Computed values

MoCdLiF6 (P-31c, trigonal)
functional: r2SCAN+U
electron effective mass mn* (density of states): 0.38 m₀
effective DOS Nc (T = 300 K): 5.8e+18 cm⁻³
CB1–CB2 separation within the CBM spin channel: 1.23 eV
opposite-spin CB edge relative to the overall CB minimum: 0.24 eV
mh*: 9.4 m₀
hole DOS mass mdh: 7.9 m₀

Ni9Zn2Ge (P4/mmm)
functional: r2SCAN
Ge 4p PDOS per atom integrated over occupied states: 3.1
occupied Ge 4p band centre relative to EF: -4.97 eV

GaRhNiLaSb (P4/nmm, tetragonal)
functional: r2SCAN
electric field gradient Vzz at La: -1.50 ×10²¹ V/m²
electric field gradient asymmetry η at the lanthanum nucleus: 0.00
absolute value of eQV_zz/h at the lanthanum nucleus: 7.49 MHz
highest La NQR frequency: 1.60 MHz
electric field gradient Vzz at Ni: 0.55 ×10²¹ V/m²
electric field gradient asymmetry η at the nickel nucleus: 0.00

MgS (R3m)
functional: r2SCAN
11 component of the elastic stiffness tensor in Voigt notation: 91.3 GPa
12 component of the elastic stiffness tensor in Voigt notation: 49.2 GPa
13 component of the elastic stiffness tensor in Voigt notation: 41.0 GPa
33 component of the elastic stiffness tensor in Voigt notation: 93.4 GPa
44 component of the elastic stiffness tensor in Voigt notation: 19.3 GPa
14 component of the elastic stiffness tensor in Voigt notation: 3.5 GPa

Zn2CuIr (P4/mmm, tetragonal)
functional: r2SCAN
bulk modulus K: 184 GPa

RhLi2Rb3F9 (P-3m1, trigonal)
functional: r2SCAN shifted to the HSE06 gap
ordinary refractive index at 589 nm: 1.60
refractive index for 589 nm light polarised parallel to the c-axis: 1.57

HfPa3Li3Se8 (R-3m, rhombohedral)
functional: r2SCAN
energy above the ground-state hull: 34 meV atom⁻¹
atomization energy per atom: 4.88 eV per atom
density: 6.87 g cm⁻³
SOC-corrected formation energy: -1.513 eV per atom

Al2NaCsI8 (P-3, trigonal)
functional: r2SCAN+rVV10
cell volume per atom: 41.2 Å³ per atom

CsCN5 (P21/c, monoclinic)
functional: r2SCAN
44 component of the elastic stiffness tensor in Voigt notation: 6.2 GPa
55 component of the elastic stiffness tensor in Voigt notation: 7.2 GPa
66 component of the elastic stiffness tensor in Voigt notation: 13.7 GPa
15 component of the elastic stiffness tensor in Voigt notation: 3.1 GPa
25 component of the elastic stiffness tensor in Voigt notation: 2.4 GPa
35 component of the elastic stiffness tensor in Voigt notation: 3.5 GPa

Ba6IrN (C2/m)
functional: r2SCAN+rVV10
mean Bader charge on barium atoms: 0.64 e
mean Bader charge on iridium atoms: -2.02 e
mean Bader charge on nitrogen atoms: -1.83 e

CaNiIn5 (P4/mmm)
functional: r2SCAN
remark: metallic, and in good metals electrons carry most of the heat
Pugh's ratio B/G: 2.11
vl: 3.67 km s⁻¹
shear wave velocity: 1.98 km s⁻¹
mean sound velocity vm: 2.21 km s⁻¹
Debye temperature TD: 233 K
minimum lattice thermal conductivity: 0.53 W m⁻¹ K⁻¹

ZnPd3Y2 (P63/mmc, hexagonal)
functional: r2SCAN
mean Bader charge on yttrium atoms: 1.60 e
mean Bader charge on palladium atoms: -1.05 e
mean Bader charge on zinc atoms: -0.04 e

Al3Ir4Ta (P4/mmm, tetragonal)
functional: r2SCAN
unscreened Drude plasma energy: 5.74 eV
absorptance averaged over the solar spectrum in the opaque limit: 47 %
VLT (10 nm film): 25 %
spectral extent of optical hyperbolicity: 0.00 eV
average interband ε₂ between 800 and 2500 nm: 12

Ni3Ba2Si5 (Ibam, orthorhombic)
functional: r2SCAN
mean Bader charge on barium atoms: 1.25 e
mean Bader charge on nickel atoms: -0.53 e
mean Bader charge on silicon atoms: -0.18 e

BiSn3Pt4Sr2 (P-4m2, tetragonal)
functional: r2SCAN
spectral extent of optical hyperbolicity: 0.00 eV
average interband ε₂ between 800 and 2500 nm: 38

ThCs2Se3 (C2/m, monoclinic)
functional: r2SCAN + SOC
spin-orbit-induced spin splitting in the valence band: 0.00 meV
coefficient α of the SOC-induced valence-band spin splitting: 0.00 eV Å
magnitude of the conduction-band spin splitting: 0.00 meV
coefficient α of the linear-in-k spin splitting in the conduction band: 0.00 eV Å

CuPt4Sr2Ge3 (P-4m2, tetragonal)
functional: r2SCAN
electronic density of states at the Fermi level N(EF): 0.48 per eV per atom

AlY4Si3 (Pmm2, orthorhombic)
functional: r2SCAN
yttrium 4d density of states at the Fermi energy per eV per yttrium atom: 0.88
aluminum 3p density of states at the Fermi energy per eV per aluminum atom: 0.30
silicon 3p density of states at the Fermi energy per eV per silicon atom: 0.16

Cu2LaO4 (C2/c, monoclinic)
functional: r2SCAN
energy above the ground-state hull: 0.0 meV atom⁻¹
density: 6.51 g cm⁻³

Al2IrRhFe2Ti2 (P-4m2, tetragonal)
functional: r2SCAN
energy above the ground-state hull: 0.0 meV atom⁻¹
atomization energy per atom: 5.56 eV per atom
density: 8.84 g cm⁻³
SOC-corrected formation energy: -0.755 eV per atom

Rb2PaUO6 (P4/mmm)
functional: r2SCAN
electron effective mass mn* (density of states): 6.1 m₀
effective DOS Nc (T = 300 K): 3.8e+20 cm⁻³
CB1–CB2 separation within the CBM spin channel: 0.00 eV
hole DOS mass mdh: 35 m₀
hole effective density of states (Nv) at 300 K: 5.1e+21 cm⁻³
spacing between the uppermost valence band and the next one of like spin: 1.57 eV

PtYSr2O6 (Fm-3m, cubic)
functional: HSE06
magnitude of the largest Pt magnetic moment within atomic spheres: 0.36 μ_B

AlIr4Ca2Si3 (P-4m2, tetragonal)
functional: r2SCAN
spectral extent of optical hyperbolicity: 0.00 eV
average interband ε₂ between 800 and 2500 nm: 37

Co2FeY2 (Immm, orthorhombic)
functional: r2SCAN
theoretical electronic band gap: 0.00 eV

U2SeS (R-3m, rhombohedral)
functional: r2SCAN
occupied S 3p band centre relative to EF: -5.09 eV

GaLa3Si3 (Imm2, orthorhombic)
functional: r2SCAN
shortest Si–Si bond length: 2.43 angstrom
nearest-neighbour Ga–Si distance: 2.44 angstrom
nearest-neighbour La–Si distance: 3.17 angstrom

GaPtLu (Pnma, orthorhombic)
functional: r2SCAN
lutetium 5d density of states at the Fermi energy per eV per lutetium atom: 0.50
lutetium 4f density of states at the Fermi energy per eV per lutetium atom: 0.003
platinum 5d density of states at the Fermi energy per eV per platinum atom: 0.20
gallium 4s density of states at the Fermi energy per eV per gallium atom: 0.041
gallium 4p density of states at the Fermi energy per eV per gallium atom: 0.46

HgPd4LiP (P4/mmm, tetragonal)
functional: r2SCAN
electric field gradient Vzz at Li: -0.04 ×10²¹ V/m²
electric field gradient asymmetry η at the lithium nucleus: 0.00
absolute value of eQV_zz/h at the lithium nucleus: 0.043 MHz
highest Li NQR frequency: 0.021 MHz

GaBa3Ge3 (Imm2, orthorhombic)
functional: r2SCAN
mean Bader charge on barium atoms: 1.15 e
mean Bader charge on gallium atoms: -0.32 e
mean Bader charge on germanium atoms: -1.04 e

PtCa2Ge (P21/m, monoclinic)
functional: r2SCAN
11 component of the elastic stiffness tensor in Voigt notation: 97.5 GPa
12 component of the elastic stiffness tensor in Voigt notation: 51.8 GPa
13 component of the elastic stiffness tensor in Voigt notation: 35.9 GPa
22 component of the elastic stiffness tensor in Voigt notation: 95.4 GPa
23 component of the elastic stiffness tensor in Voigt notation: 27.0 GPa
33 component of the elastic stiffness tensor in Voigt notation: 77.8 GPa

Ba2MgGa3Sn4 (P-4m2)
functional: r2SCAN
absolute value of eQV_zz/h at the magnesium nucleus: 1.21 MHz
highest Mg NQR frequency: 0.362 MHz

C16H11ClOSe (P-1)
functional: r2SCAN+rVV10
cell volume per atom: 10.7 Å³ per atom